DFT results

r²SCAN+rVV10 predicts that the perovskite modification of SrTiO3 ((110) film coherently strained to SrIrO3, space group Cc) (remark: not checked against measurements; its symmetry isn't settled) has a share of O in the valence band edge of 0.98 and a share of Ti in the conduction band edge of 0.94.

r²SCAN+rVV10 predicts that the RP-type layered perovskite Ba2HfO4 (epitaxial (001) film, -2% in-plane biaxial strain, I4/mmm symmetry) (remark: not checked against measurements) has a share of O in the valence band edge of 0.93, a share of Ba in the valence band edge of 0.05, a share of Ba in the conduction band edge of 0.93 and a share of O in the conduction band edge of 0.07.

r²SCAN+rVV10 predicts that TiO2:Ga,H (rutile, 1 Ga_Ti + 1 H_i in 8 f.u.) (stress-free P1 structure, lowest-energy arrangement identified) (remark: not checked against measurements) has a share of O in the valence band edge of 0.97, a share of Ti in the conduction band edge of 0.93 and a share of O in the conduction band edge of 0.06.

r²SCAN+rVV10 predicts that anatase-phase TiO2 in which 4 Sc and 4 Sb replace Ti atoms in a cell of 8 formula units (energetically most favorable arrangement found, stress-free cell (I-4m2)) (remark: not checked against measurements) has a share of O in the valence band edge of 0.98, a share of O in the conduction band edge of 0.58 and a share of Sb in the conduction band edge of 0.40.

r²SCAN+rVV10 predicts that Zr-substituted perovskite BaTiO3 (2 Zr on Ti sites per 8 formula units) (single quasirandom supercell with Cm symmetry at zero stress) (remark: not checked against measurements) has a share of O in the valence band edge of 0.99, a share of Ti in the conduction band edge of 0.82, a share of Zr in the conduction band edge of 0.09 and a share of O in the conduction band edge of 0.07.

r²SCAN+rVV10 gives Sn-substituted rutile TiO2 (1 Sn_Ti per 8-f.u. cell) (epitaxial (110) film, 0% in-plane biaxial strain, C2/m symmetry) (remark: not checked against measurements) a share of O in the valence band edge of 0.98, a share of Ti in the conduction band edge of 0.93 and a share of O in the conduction band edge of 0.06.

r²SCAN+rVV10 predicts that the perovskite modification of CaHfO3 ((110)-oriented film under -2% biaxial strain, Pnma phase) (remark: not checked against measurements) has a share of O in the valence band edge of 0.94, a share of Hf in the valence band edge of 0.05, a share of Hf in the conduction band edge of 0.85, a share of O in the conduction band edge of 0.08 and a share of Ca in the conduction band edge of 0.07.

r²SCAN+rVV10 gives oxygen-deficient Mg-doped rutile TiO2 (1 Ti-site Mg and 1 O vacancy in 8 f.u.) (film orientation: (110), in-plane lattice: clamped to SnO2, space group: P1, configuration: lowest in energy found) (remark: not checked against measurements; for one orientation of the dopants) a share of O in the valence band edge of 0.97, a share of Ti in the conduction band edge of 0.95 and a share of O in the conduction band edge of 0.05.